vdW-DF3-opt1 run on AuZnBa4 (P4/mmm) finished: formation energy per atom = -0.26 eV atom⁻¹
HSE12s run on ZnRu2Zr (P4/mmm) finished: B0 = 198 GPa
rev-vdW-DF2 run on ordered Cd0.25Zn0.75Se0.75Te0.25 (Cm), under uniaxial strain of +3% in the [001] direction, other dimensions fixed (remark: doubtful: the gap is so narrow that the bands may be crossed or inverted) finished: calculated lowest direct bandgap = 0.105 eV
Hartree-Fock run on LuCaNaH6 (P-6), at a pressure of 10 GPa finished: calculated band-gap energy = 11.37 eV
r2SCAN+rVV10 run on ZrSn2SiO6 (R3) (remark: without LO-TO splitting) finished: highest optical phonon frequency at Γ = 707 cm-1
r2SCAN meta-GGA run on IrLaH6 (R-3m), under biaxial strain of +1.2% in the (11-20) plane finished: E(ε) − E(0) = 1.275 meV/atom, avg. in-plane stress (+ = tension) = 1.784 GPa
PET-OMat-S (machine-learned potential) run on ordered In0.75Ga0.25As0.25Sb0.75 (Pm) finished: formation energy per atom = -0.13 eV atom⁻¹
SCAN run on In5RuLu (P4/mmm), keeping the LaRuIn5 lattice finished: calculated band-gap energy = 0.00 eV
DFT (PBEsol) run on ordered Sn0.2Ge0.8S0.2Se0.8 (R3m) (remark: doubtful: it relaxed to a cell whose proportions differ from the given one's by over 8%; without LO-TO splitting) finished: highest optical phonon frequency at Γ = 231 cm-1
DFT (PBEsol) run on PbGe2Br6 (C2/m) (remark: doubtful: it relaxed to a cell whose proportions differ from the given one's by over 8%) finished: formation energy per atom = -0.76 eV atom⁻¹
GLLB-SC run on BaMgPH (P3m1) finished: directionally averaged hole effective mass (harmonic mean) = 0.766 m_0
r2SCAN+rVV10 run on Sn2Se3Te (P3m1) finished: volume = 27.9 A^3/atom